[DFT-r2SCAN] GaYPr₈ [P3̄m1] (remark: 4f moments left out): maximum on-site magnetic moment = 0.16 μ_B, saturation magnetization = 0.00 T, absolute value of the spin polarization at E_F = 0.00 %